First-principles data

According to r2SCAN, Mg on Al's site next to interstitial H in rhombohedral LaAlO3 in R-3c (charge -2, C1 symmetry) (remark: may depend on the cell's size and k-points) has a mean H–La distance (defect H to 2 La neighbours) of 2.000 Å and a total magnetic moment (spin contribution) of 0 μB.